Au$_4$K in I4/mmm; r2SCAN; computed band gap 0.0 eV